We ran PBE0-D3(BJ)//ωB97X-D3(BJ) on gaseous Ru(MeCp)2 (name: bis(methylcyclopentadienyl)ruthenium) (remark: not checked against measurements) and found that its adiabatic ionisation potential (AIP) is 6.88 eV.
We ran ωB97M-V//ωB97X-D3(BJ) on gaseous Ta(vinyl)F3 (name: trifluoro(vinyl)tantalum) (remark: not checked against measurements) and found that its adiabatic ionisation potential (AIP) is 6.92 eV.